DFT-r2SCAN predicts that Al2CuISe3 (space group Cm, No. 8) has a formation energy from the elements of -0.83 eV atom⁻¹.

MACE-MPA-0 (machine-learned potential) gives Al3GaN4 (space group Amm2, No. 38) a maximum phonon frequency at Γ (simulation cell) of 792.9 cm-1 and an excess enthalpy over a mechanical mixture of P42/mnm GaN and P42/mnm AlN of 2.937 meV/atom.

TM predicts that AlCuMg4 (space group I422, No. 97) has an average DOS within approximately ±0.4 eV of the Fermi level of 0.372 states/eV per atom.

In the lab, Rh3Ti (Pm-3m) shows a band gap of 0 eV (a metal, no gap). HSE03 gives L12 Rh3Ti a calculated energy gap of 0.00 eV.

rVV10 gives Sn2PtSe6 (space group P-31m) (+1.5% biaxial strain in the (0001) plane, other dimensions held) an elastic strain energy of 4.679 meV/atom and a ⟨σ_∥⟩ (tension positive) of 1.913 GPa.

DFT-HSE06 gives rock-salt LaO (space group Fm-3m) (+3% biaxial strain in the (001) plane, other dimensions held) an average DOS within approximately ±0.2 eV of the Fermi level of 0.433 states/eV per atom and an avg. Fermi velocity v_F of 8.484 10⁵ m/s.

PET-OMat-S (machine-learned potential) gives AlAuHf (space group P-62m, No. 189) a θ_D^el of 279.5 K.

PET-OMat-S (machine-learned potential) gives CoCu2Sn2 (space group P-6m2, No. 187) an atomic volume of 16.5 A^3/atom.

BEEF-vdW predicts that SrMgAl4 (space group Cmmm) has an atomic volume of 22.5 A^3/atom.

r2SCAN+SOC gives F6ScW (space group Fm-3m, No. 225) a formation energy from the elements of -3.03 eV atom⁻¹.

DFT-HSE06 predicts that Rh9TiV2 (space group P-3m1, No. 164) has an average DOS within approximately ±0.4 eV of the Fermi level of 0.424 states/eV per atom.

DFT-r2SCAN predicts that Ag3CuAl6 (space group P-3m1) has an atomic volume of 15.8 A^3/atom.

HISS gives Al3AsGa2P4 (space group Imm2, No. 44) ((010) in-plane biaxial strain of +1.2%) a calculated energy gap of 2.42 eV.

r2SCAN+rVV10 predicts that ScZn2SbS5O (space group P1) has an excess enthalpy over a mechanical mixture of R3 ScZn2SbO6 and R3 ScZn2SbS6 of 24.20 meV/atom.

DFT-r2SCAN gives KTlS2 (space group I4/mcm) an atomic volume of 26.4 A^3/atom.

DFT-r2SCAN gives Ga4GeSe2Si (space group I-4, No. 82) (remark: doubtful) an ε(0) of 14.9.